HSE06 predicts that the (10-10) surface of Y3CoAlS7 (space group P63) (ending in half a plane of Co over S, S, S, Y, Y, S, AlS, Y, S, S, S, S, Y, AlS, S, Y, Y, S, S, S and 2 Co, from the bulk band edges) has a surface EA of 3.95 eV.
HSE06 gives a (11-2)-oriented surface of Lu5Ru2O12 (lutetium ruthenium oxide) (space group No. 12) (outermost layer O, subsurface RuO4, from the bulk band edges) a surface EA of 4.69 eV.